Simulation summary

GeIBr2 (C2/m) was studied in optB88-vdW, where its ΔH_f equals -0.77 eV per atom.
Within AM05, SrLa2S2F4 (I4/mmm) (+1% biaxial strain in the (001) plane) is found to have a V/N of 17.9 A^3/atom.
Ni3AuSn2 (P-3m1) was studied in PET-OMat-S (machine-learned potential), where its K_0 equals 132 GPa.
Within DFT (PBEsol), MgGeN2 (R3m) (+1% strain along the [0001] axis, no transverse cell relaxation) is found to have an E_strained − E_unstrained of 1.059 meV per atom and a uniaxial stress (+ tensile, − compressive) of 2.913 GPa.